{"compound": "NH2 on CH2CHCHCH2/Mo(110) at a precoverage of 1.8 CH2CHCHCH2/nm²", "system": "in-plane cell area 1.12 nm²", "method": "rev-vdW-DF2", "remark": "the layer has a lower arrangement that the search missed", "shortest bond from adsorbate N to surface Mo [Å]": 2.18, "N-H bond length within the adsorbate [Å]": 1.03}